First-principles data

Crystal & Space group & Case & Theory & Remark & Result & measured \\
\hline
HfZrN & Cmmm & -1% uniaxial strain along [010] & r²SCAN & - & density of states N(E) averaged over approximately E_F ± 0.2 eV 0.409 states/eV per atom; energy difference ΔE with respect to the unstrained lattice 1.493 meV per atom; stress along the uniaxial loading direction (positive for tension) -3.114 GPa & - \\
PtIrGeSi & Pmn21 & - & LDA & - & density of states N(E) averaged over approximately E_F ± 0.2 eV 0.144 states/eV per atom & - \\
ZrTiS2Se2 & Pm & (100) plane strained biaxially by -1.2% & LDA & - & density of states N(E) averaged over approximately E_F ± 0.2 eV 0.177 states/eV per atom & - \\
zirconium niobium silicide (ZrNbSi2) & Pmmm & - & RPBE & - & density of states N(E) averaged over approximately E_F ± 0.2 eV 0.580 states/eV per atom; average Fermi velocity 5.151 10⁵ m/s & - \\
copper tin antimonide (Cu6SnSb) & Pmm2 & uniaxially strained by +3% along [001] & r²SCAN & - & density of states N(E) averaged over approximately E_F ± 0.2 eV 0.216 states/eV per atom & - \\
intermetallic MnCoPtNi & Pmmm & (100) plane strained biaxially by -0.75% & WC & - & density of states N(E) averaged over approximately E_F ± 0.2 eV 1.100 states/eV per atom; average Fermi velocity 2.583 10⁵ m/s; spin polarization P close to the Fermi level 33.97 %; max. atomic spin moment m_s 2.815 μB & - \\
ordered NaMg0.5Cd0.5 & P63/mmc & ε = +4.5% along [1-100], all other strain components zero & r²SCAN & - & density of states N(E) averaged over approximately E_F ± 0.2 eV 0.481 states/eV per atom & - \\
AsGa2AlN4 & P-42m & - & LAK & - & density of states N(E) averaged over approximately E_F ± 0.2 eV 0.078 states/eV per atom & - \\
ruthenium cobalt silicide (RuCoSi4) & P4/mmm & P = 4 GPa & GGA-PBEsol & - & density of states N(E) averaged over approximately E_F ± 0.2 eV 0.399 states/eV per atom & - \\
EuGe2-type CaSi2 & P-3m1 & - & LDA & - & density of states N(E) averaged over approximately E_F ± 0.2 eV 0.208 states/eV per atom; average Fermi velocity 6.452 10⁵ m/s; polarization-averaged intraband plasma energy 3.532 eV; Drude ħω_p (ab-plane component) 3.842 eV; c-axis Drude plasma frequency 2.812 eV; orientation-averaged ρλ product 28.36 10⁻¹⁶ Ω m² & - \\
WCrP2I2 & P-6m2 & - & r²SCAN+rVV10 & - & density of states N(E) averaged over approximately E_F ± 0.2 eV 0.636 states/eV per atom & - \\
Au4InSn & R3 & - & LAK & - & density of states N(E) averaged over approximately E_F ± 0.2 eV 0.275 states/eV per atom & - \\
molybdenum tantalum sulfide (MoTaS4) & P-6m2 & - & r²SCAN & - & density of states N(E) averaged over approximately E_F ± 0.2 eV 0.375 states/eV per atom & - \\
BaB3C5 & Amm2 & - & r²SCAN & - & density of states N(E) averaged over approximately E_F ± 0.2 eV 0.067 states/eV per atom & - \\
niobium tungsten oxide (NbWO4) & Cmmm & uniaxially strained by -0.75% along [100] & GGA-PBE & - & density of states N(E) averaged over approximately E_F ± 0.2 eV 0.472 states/eV per atom & - \\
γ''-NbNi3 & - & - & WC & - & density of states N(E) averaged over approximately E_F ± 0.2 eV 0.435 states/eV per atom; average Fermi velocity 3.900 10⁵ m/s & - \\
Ti2CN & P-3m1 & uniaxially strained by +0.75% along [0001] & GGA-PBE & - & density of states N(E) averaged over approximately E_F ± 0.2 eV 0.412 states/eV per atom; average Fermi velocity 3.792 10⁵ m/s; energy difference ΔE with respect to the unstrained lattice 0.848 meV per atom; stress along the uniaxial loading direction (positive for tension) 3.843 GPa & - \\
Sb3Ga2P4As & R3m & - & PBE+D3(BJ) & - & density of states N(E) averaged over approximately E_F ± 0.2 eV 0.171 states/eV per atom & - \\
AuAgHg6 & R-3m & - & r²SCAN & doubtful & density of states N(E) averaged over approximately E_F ± 0.2 eV 0.301 states/eV per atom & - \\
intermetallic YSc & P-6m2 & (0001) plane strained biaxially by -1.2% & PBEsol+SOC & - & density of states N(E) averaged over approximately E_F ± 0.2 eV 1.991 states/eV per atom; average Fermi velocity 2.263 10⁵ m/s & - \\
ordered Ta0.5Nb0.5C & P-3m1 & lattice fixed to that of TaNbN2 & GGA-PBEsol & - & density of states N(E) averaged over approximately E_F ± 0.2 eV 0.231 states/eV per atom & - \\
Pd3Au3Al2 & R-3m & on the lattice of Pd3Au3Sn2 & GGA-PBE & - & density of states N(E) averaged over approximately E_F ± 0.2 eV 0.386 states/eV per atom & - \\
CdO & Fm-3m & - & LDA (VWN) & doubtful & density of states N(E) averaged over approximately E_F ± 0.2 eV 0.053 states/eV per atom & - \\
hafnium telluride (HfTe2) & - & isolated sheet & LDA & - & density of states N(E) averaged over approximately E_F ± 0.2 eV 0.311 states/eV per atom & - \\
Bi4N3F3 & C2/m & - & PBE+rVV10L & doubtful & density of states N(E) averaged over approximately E_F ± 0.2 eV 0.024 states/eV per atom & - \\
hafnium platinum nickel silicide (HfPt2NiSi4) & Pm & - & r²SCAN & - & density of states N(E) averaged over approximately E_F ± 0.2 eV 0.383 states/eV per atom & - \\
MoNi2Al & Fm-3m & - & LDA & - & density of states N(E) averaged over approximately E_F ± 0.2 eV 0.829 states/eV per atom; average Fermi velocity 3.264 10⁵ m/s & - \\
Ce2Al2GeSi & Imm2 & ε = +2% along [001], all other strain components zero & GGA-PBE & doubtful & density of states N(E) averaged over approximately E_F ± 0.2 eV 2.303 states/eV per atom & - \\
strontium zirconium ruthenium oxide (Sr2ZrRuO6) & I4/m & - & GGA-PBEsol & - & density of states N(E) averaged over approximately E_F ± 0.2 eV 0.272 states/eV per atom; spin polarization P close to the Fermi level -95.74 %; max. atomic spin moment m_s 1.402 μB & - \\
In3NPAs & P3m1 & - & LDA & - & density of states N(E) averaged over approximately E_F ± 0.2 eV 0.123 states/eV per atom & - \\
Mn2As & P4/nmm & +1.2% uniaxial strain along [110] & GGA-PBEsol & - & density of states N(E) averaged over approximately E_F ± 0.2 eV 0.588 states/eV per atom; spin polarization P close to the Fermi level -31.62 %; max. atomic spin moment m_s 2.926 μB; energy difference ΔE with respect to the unstrained lattice 1.119 meV per atom; stress along the uniaxial loading direction (positive for tension) 2.540 GPa & unstrained Mn2As (P4/nmm): ordered moment 3.7 μB (for Mn, site I, neutron diffraction) \\
ordered CdSe0.2Te0.8 & I4/mmm & uniaxially strained by -2% along [110] & LDA & - & density of states N(E) averaged over approximately E_F ± 0.2 eV 0.418 states/eV per atom & - \\